At the HSE level, Na replacing Ga in wurtzite gallium(III) nitride (P63mc, hexagonal) (charge -1, spin 1/2, about Cs symmetry, nucleus: Ga with 4 N at 1.93 to 1.94 Å, 1.94 Å from the atom with the most spin, mean of 2 alike) (remark: the isotropic part lacks core polarization) shows a principal value of A(⁶⁹Ga) closest to zero of -97.8 MHz, a middle principal value of A(⁶⁹Ga) by magnitude of -99.6 MHz and a largest-magnitude principal value of the ⁶⁹Ga hyperfine tensor of -100 MHz.